{"formula": "Co3Au", "sg": "P63/mmc", "xc": "r²SCAN", "magnetic moment [μB/atom]": 1.48}
{"formula": "YSn2TaN4", "sg": "C2/m", "xc": "r2SCAN+rVV10", "volume [Å³/atom]": 16.9}
{"formula": "Ag2MgO2", "sg": "P-3m1, no. 164", "xc": "r²SCAN", "formation energy [eV/atom]": -1.21}
{"formula": "Ti2NiB3", "sg": "Cmcm, no. 63", "case": "ion: Ni, by: vacancy, directions: 1", "xc": "r2SCAN (on a learned potential's structures, which DFT didn't relax again where its forces were small, with any size correction from that potential's own relaxations)", "migration barrier for Ni by vacancies along the easiest path [eV]": 1.21}
{"formula": "MgScTaO5", "sg": "P-1, no. 2", "xc": "r2SCAN+U", "density [g/cm³]": 5.92}
{"formula": "FeB3", "sg": "C2/m, no. 12", "xc": "r²SCAN", "remark": "the magnetic order is undecided", "largest atomic moment [μB]": 2.16, "magnetisation [T]": 0.00, "size of the spin polarisation at Fermi level [%]": 0.00}
{"formula": "Cu13Sb10", "sg": "P-3", "case": "no spin", "xc": "r2SCAN+rVV10", "formation energy [eV/atom]": 0.05}
{"formula": "AgHg2InTe4", "sg": "P-42m, no. 111", "xc": "HSEsol", "theoretical band gap [eV]": 0.34}
{"formula": "FePdF4", "sg": "P-3, no. 147", "xc": "r2SCAN+U", "remark": "the magnetic order is undecided", "largest atomic moment [μB]": 4.08, "magnetisation [T]": 0.26, "size of the spin polarisation at Fermi level [%]": 9, "lead of parallel spins over the best other order [meV per magnetic atom]": -84}
{"formula": "VO2", "sg": "Pmn21, no. 31", "xc": "r2SCAN+U", "remark": "not an altermagnet", "spin polarisation of a current along its best direction [%]": 0.00, "largest altermagnetic splitting [eV]": 0.00, "mean altermagnetic splitting [eV]": 0.000}
{"formula": "β-B2O3", "xc": "HSE", "theoretical least direct gap [eV]": 10.98}
{"formula": "Nb12CrGa5C6", "sg": "P-62m, no. 189", "xc": "r²SCAN", "density [g/cm³]": 7.55, "energy above competing phases [meV/atom]": 67, "cohesive energy [eV/atom]": 6.37, "states at Fermi level [per eV per atom]": 0.47}
{"formula": "Ti4MnInGaAl(201) surface", "sg": "Pmmm, no. 47", "xc": "r²SCAN", "work function [eV]": 4.36}
{"formula": "Cu2Sn3SiN4", "sg": "Pm, no. 6", "xc": "r2SCAN+rVV10", "volume [Å³/atom]": 19.1}
{"formula": "CsNa2SbSe4(301) surface", "sg": "I-42m, no. 121", "xc": "r2SCAN+rVV10", "remark": "perhaps lowered by a distortion", "surface energy [J/m2]": 0.35}
{"formula": "Sr10Ni5O19", "sg": "Immm", "case": "(001) surface", "xc": "r²SCAN", "work function [eV]": 3.54}
{"formula": "TiMnH", "sg": "P4/nmm", "xc": "r²SCAN", "volume [Å³/atom]": 10.7}
{"formula": "Ir3Pt2P2", "sg": "I41/amd, no. 141", "xc": "r2SCAN+rVV10", "magnetic moment [μB/atom]": 0.00}
{"formula": "NbVSe8(110) surface", "sg": "P422, no. 89", "xc": "r²SCAN", "work function [eV]": 4.26}
{"formula": "BeSiF6", "sg": "R-3", "xc": "r²SCAN", "magnetic moment [μB/atom]": 0.00}
{"formula": "LuScTcAu", "sg": "P4/nmm, no. 129", "xc": "GGA-PBEsol", "magnetic moment [μB/atom]": 0.00}
{"formula": "wurtzite CdTe", "sg": "P63mc, no. 186", "experiment": "density 5.9 g/cm³ (wurtzite, 300 K); CdTe (F-43m): cohesive energy 94.6 kcal/mol (atomization energy per formula unit)", "xc": "r2SCAN+rVV10", "density [g/cm³]": 5.75, "energy above competing phases [meV/atom]": -289, "cohesive energy [eV/atom]": 2.41}
{"formula": "BaSnRuO5", "sg": "Pmma, no. 51", "xc": "r²SCAN", "magnetic moment [μB/atom]": 0.00}
{"formula": "FePtSi2", "sg": "P21/c, no. 14", "xc": "r²SCAN", "lead of parallel spins over the best other order [meV per magnetic atom]": -77}
{"formula": "Bi2ZnZrO6", "sg": "Pc", "xc": "r2SCAN+rVV10", "theoretical band gap [eV]": 2.81}
{"formula": "CoRuAs4", "sg": "P2/m", "xc": "r²SCAN", "density [g/cm³]": 7.90, "energy above competing phases [meV/atom]": 21, "cohesive energy [eV/atom]": 4.09}
{"formula": "TaMo2N3", "sg": "P-6m2", "xc": "r²SCAN", "volume [Å³/atom]": 10.3}
{"formula": "Sc2InN2", "sg": "R3m, no. 160", "xc": "r²SCAN", "magnetic moment [μB/atom]": 0.00}
{"formula": "HfMn3Co4", "sg": "Im-3m, no. 229", "xc": "r²SCAN", "shear modulus [GPa]": 97, "Young's modulus [GPa]": 246}
{"formula": "MgFeInO4", "sg": "P21/m", "xc": "r2SCAN+U", "volume [Å³/atom]": 11.8}
{"formula": "Mn3CoH", "sg": "P4/mmm, no. 123", "xc": "r²SCAN", "bulk modulus [GPa]": 104}
{"formula": "Ag2OF", "sg": "P2/m, no. 10", "xc": "r²SCAN", "formation energy [eV/atom]": -0.64}